PBEsol gives Cu2Al2SeSTe2 (space group C2) (uniaxial [010] strain of +1.5%) (remark: doubtful) a relative permittivity ε_r (electronic contribution, averaged over directions) of 9.184 and a zero-frequency electronic refractive index (directional average) of 3.030.

rigid-ion Morse (force field) predicts that Ni2SnO4 (space group Fd-3m) (remark: not the ground state) has a G_H of 50.85 GPa, an E_VRH of 138.1 GPa, an elastic stiffness c11 of 185.5 GPa, an elastic stiffness c12 of 150.0 GPa, an elastic stiffness c44 of 99.38 GPa and a Poisson's ratio ν_H in the Hill approximation of 0.358.

GFN1-xTB (tight binding) gives rock-salt gallium mononitride an energy difference ΔE with respect to the wurtzite phase of 381.6 meV per atom.

PET-OMat-S+D3(BJ) (machine-learned potential) predicts that PbSb2O6-type calcium metaantimonate (ε_biax = -4.5% in the (0001) plane, all other strains zero) has a strain energy per atom of 68.62 meV per atom and an average in-plane stress (tensile positive) of -19.97 GPa.